Q: What does r2SCAN give for Sc8RhCu2 [C2/m]?
A: The g(E_F) is 0.43 per eV per atom.